substrate-free ZrO$_{2}$ film with a thickness of 5 cation layers, cut parallel to the (010) plane of the polar Pca21 crystal, polar axis c, bare by r2SCAN+rVV10 (remark: not checked against measurements; it may have no barrier to the lower form; only metastable) -> vertical distance from cation layer 4 to cation layer 5, counted from the face where the vacuum level is higher 2.283 Å
initially bare Si(100), with buckled dimers (p(2×2)), after adsorbing 5.1 I per nm², removal of one surface atom as SiI2(g), 1.18 nm² cell by rev-vdW-DF2//r2SCAN+rVV10 (remark: not checked against measurements; an upper bound) -> removal energy of the most easily removed site found, with surface species providing any ligands 4.74 eV
pristine rutile GeO$_{2}$(110) after adsorption of 3.7 HBr/nm², 1.07 nm² cell by HSE06//r2SCAN+rVV10 (remark: sensitive to the slab's thickness) -> ΔV$_{vac}$ relative to the unmodified surface, referenced to the bulk-like potential in the slab interior -0.28 eV
AlN (aluminum nitride), Ga dopant on an Al site paired with a Ge dopant on an Al site (Ga$_{Al}$–Ge$_{Al}$), charge +1, atom: Ge with 4 N at 1.87 to 1.88 Å, part of the defect by r2SCAN ΔSCF (remark: such values missed their lab check) -> ΔE$_{B}$(Ge 2p) relative to Ge_Al (q = +1) -0.03 eV, initial-state contribution to the Ge 2p core-level shift relative to substitutional Ge on the Al site in charge state +1 -0.02 eV, final-state relaxation contribution to the Ge 2p BE shift (reference: Ge on the Al sublattice at charge +1) -0.01 eV